Simulation summary

r²SCAN+rVV10 predicts that the reaction HfCl4 → HfCl3* + Cl* at a full inhibitor layer of pinacolborane (bound by HBpin → BC6H12O2* + ½ H2; 2.7 per nm²), less one molecule per cell, on clean (110) facet of W (1.48 nm² of surface per supercell) (remark: the inhibitors move aside, over an unknown barrier) has a Bader charge on the reacting W atom in the transition state of 0.04 e, a Bader charge on the reacting Hf atom in the transition state of 1.88 e and a Bader charge on the reacting Cl atom in the transition state of -0.70 e.